First-principles data

Task: estimate the r2SCAN meta-GGA result for hexagonal ZrP.
Answer: E_f -1.56 eV per atom

Q: What does HSEsol give for Na2GeTe4 (P2_1/c, #14)?
A: The calculated smallest direct gap is 1.32 eV, the density ρ is 4.60 g/cm^3 and the decomposition energy (negative if stable) is 44 meV per atom.

Q: What does r2SCAN meta-GGA give for TiSn2 (Fddd)?
A: The bulk modulus B is 72 GPa.

Task: estimate the r2SCAN+U result for CaFeO5As (P2_12_12_1, #19).
Answer: volume per atom 12.6 Å3/atom